Computed values

Q: What does r2SCAN+rVV10 give for the reaction TiCl3* → TiCl2* + Cl* (further dissociation; following TiCl4 → TiCl3* + Cl*; the grafted Ti is bonded to two O of the surface) on bare monoclinic HfO2(-111) (1.31 nm² cell)?
A: The Bader net atomic charge on the reacting O atom, transition state is -1.35 e, the Bader net atomic charge on the reacting Ti atom, transition state is 2.15 e and the Bader net atomic charge on the reacting Cl atom, transition state is -0.70 e.

Task: estimate the LAK on r2SCAN geometries result for an H atom (neighbours In at 1.87 Å (which has 5 O), In at 1.92 Å (5 O); nearest O at 2.31 and 2.58 Å) at an O vacancy with one H 3.2 Å away (charge 0; as H on metal; the missing O was bonded to 4 In; the metals nearest to the vacant site are In at 1.9 Å, In at 2.0 Å, In at 2.4 Å, In at 3.8 Å and In at 3.8 Å) in In-Ga-O in the amorphous phase (In:Ga at. ratio 3:1) (remark: not checked against measurements; a learned potential made the glass; it may ionize in a larger cell; this form is never the stable one in HSE06).
Answer: isotropic part of the ¹H hyperfine tensor 20.7 MHz, ¹H hyperfine interaction along the principal axis of weakest coupling 19.5 MHz, second-strongest principal hyperfine coupling to the hydrogen-1 nucleus 19.9 MHz and largest-magnitude eigenvalue of the ¹H hyperfine matrix 22.8 MHz

Task: estimate the r²SCAN result for the recoil ejection of H2O from the surface of hydroxylated monoclinic ZrO2(-111), with 2.3 terminal OH, 2.3 bridging OH and 2.3 H2O per nm² (T = 0 K, supercell area 1.33 nm², outward normal recoil of the whole H2O species, with its O atom 0.23 Å deeper than the topmost atom and 1 O–Zr bond to the surface).
Answer: pre-recoil O–Zr bond distance between the kicked species and the surface 2.33 angstrom, ⟨d(O-H)⟩ within the group before the kick 0.99 angstrom, total Bader charge of the group before recoil 0.02 e, pre-kick Bader charge of the kicked O -1.34 e and average QTAIM charge of the Zr atoms directly bonded to it before the impulse 2.67 e

Task: estimate the r²SCAN result for Sb-substituted rutile GeO2 (P42/mnm) ([Sb] = 2.2×10²¹ cm⁻³, 6.25% of Ge sites) (neutral dopants on a regular lattice, r2SCAN cell of the dopant-free crystal) (remark: not checked against measurements).
Answer: SOC-induced change in EF − E_CBM (undoped host, rigid-band approximation, same electron concentration) 0.000 eV

Task: estimate the HSE06 on r2SCAN geometries result for an O atom (bonded to 3 Ga; 2.91 Å from the defect) at an O vacancy (charge +2; the missing O was bonded to 3 Ga; nearest metals Ga at 1.8 Å, Ga at 2.1 Å, Ga at 2.4 Å, Ga at 2.8 Å and Ga at 3.3 Å) in a-Ga2O3 (remark: such values missed their lab check; a learned potential made the glass; the structure isn't a minimum in HSE06; includes a lasting rearrangement of the glass).
Answer: ¹⁷O quadrupole coupling constant (C_Q) 5.49 MHz

Task: estimate the rev-vdW-DF2 result for the reaction Al(CH3CH(CH2)CH3)3Cl* + Co(tmeda)Cl* → Co(CH3CH(CH2)CH3)(tmeda)Cl* + Al(CH3CH(CH2)CH3)2Cl* on Al/Co-terminated CoAl(110) (tmeda: tetramethylethylenediamine) (remark: this method puts whole depositions too far uphill; a bond is so stretched that an adsorbate may be little more than its pieces).
Answer: reaction energy for separately adsorbed reactants and products -0.41 eV

Q: What does transition-state theory on r2SCAN+rVV10 give for the reaction W-O + H2 → W-H + H-O of one molecule with one W-O bond in WO3 (amorphous) (at one 1.7 Å bond picked for a low product, with the attacked W bonded to 4 O, and the leaving O to 1 W) (remark: not checked against measurements; a learned potential made the glass; its cells are open ones, with large voids; may be several orders of magnitude too high; the search is unsure in glasses with a metal; reducing the cations instead may be far more favourable; the attacked bond doesn't fully break; no tunnelling or back reaction)?
A: The log₁₀ k (k in s⁻¹, from the reactant complex, 25 °C) is -12.4 and the log10 of the number of reactions per bond per second at 25 °C when equilibrated with the gas at 1 bar is -16.2.

Q: What does r²SCAN give for the Be interstitial paired with a Li-on-Ga substitution (Be_i–Li_Ga) in wurtzite GaN (P63mc, No. 186) (total magnetic moment 1 μB for q = +1 and 0 μB for q = 0) (remark: it has rearranged away from the named sites; the same atoms are lower as another defect; one charge would lose its carrier to a band; depends on the cell's size; from an extrapolated curve; such values missed their lab check)?
A: The E(q = +1, Req of q = 0) − E(q = +1, Req of q = +1) is 0.20 eV and the Huang–Rhys factor on the q = +1 potential energy surface, starting from the q = 0 structure is 4.7.